| formula | symmetry | system | method | E_f [eV] |
|---|---|---|---|---|
| cadmium tin zinc telluride Cd2SnZn2Te5 | Cm | neutral vacant Te site (next to 3 Cd and 1 Zn), vs. pure elements, 30 atoms/cell | DFT-PBEsol | 2.30 |